First-principles data

r2SCAN gives Hf replacing Al next to a H interstitial (Hf_Al–H_i) in θ-Al2O3 [C2/m] (lowest formation energy configuration for each q) (remark: the supercell may bias an open shell's anisotropy; not checked against measurements) a lowest principal value of the elastic dipole (positive if it expands the crystal) (charge -1, Fermi level at the valence band top) of 17.3 eV, a middle principal value of the elastic dipole (positive if it expands the crystal) (charge -1, Fermi level at the valence band top) of 20.5 eV and a highest principal value of the elastic dipole (positive if it expands the crystal) (charge -1, Fermi level at the valence band top) of 22.6 eV.

r2SCAN predicts that In on Si's site next to interstitial Fe in diamond cubic Si [Fd-3m] (in its lowest form at each charge) has a lowest principal value of the elastic dipole (positive if it expands the crystal) (charge 0) of 6.4 eV, a middle principal value of the elastic dipole (positive if it expands the crystal) (charge 0) of 9.8 eV and a highest principal value of the elastic dipole (positive if it expands the crystal) (charge 0) of 10.1 eV.

HSE06 gives Ga on Si's site next to Mg on Si's site in 4H-SiC [P63mc] (in its lowest form at each charge) (remark: the pair may not be bound; not checked against measurements) a lowest principal value of the elastic dipole (positive if it expands the crystal) (charge -2, Fermi level at the valence band top) of 15.3 eV, a middle principal value of the elastic dipole (positive if it expands the crystal) (charge -2, Fermi level at the valence band top) of 18.8 eV and a highest principal value of the elastic dipole (positive if it expands the crystal) (charge -2, Fermi level at the valence band top) of 20.5 eV.

r2SCAN predicts that Ta replacing Hf next to a N interstitial (Ta_Hf–N_i) in monoclinic HfO2 (lowest formation energy configuration for each q) (remark: the pair may not be bound; not checked against measurements) has a lowest principal value of the elastic dipole (positive if it expands the crystal) (charge +2, Fermi level at the valence band top) of -7.4 eV, a middle principal value of the elastic dipole (positive if it expands the crystal) (charge +2, Fermi level at the valence band top) of 3.0 eV and a highest principal value of the elastic dipole (positive if it expands the crystal) (charge +2, Fermi level at the valence band top) of 5.6 eV.